Simulation summary

Formula; Symmetry; Case; Theory; Quadrupole coupling eQVzz/h of ²⁵Mg [MHz]; Net spin on the atom (in its Voronoi cell) [electrons]
MgO; Fm3̄m, #225; complex formed by a lithium-on-magnesium substitution and a missing oxygen atom, charge 0, spin 1/2, about C4v symmetry, nucleus: Mg with 5 O at 2.03 to 2.09 Å, with the most spin; PBEsol on HSE06 geometries; 5.04; 0.145